First-principles data

compound  space group  method  formation energy per atom [eV/atom]
trigonal ClOsTh  P-3m1, no. 164  r2SCAN+rVV10  -1.20